First-principles data

* single Re atom on S-deficient freestanding monolayer 1H-MoS<sub>2</sub>, two neighbouring S atoms removed from the top surface: HSE06+rVV10 on r²SCAN+rVV10 geometries (remark: the same calculation in r2SCAN+rVV10 missed its lab check; a second code binds it more weakly) transition-state energy for penetration relative to the free atom -1.48 eV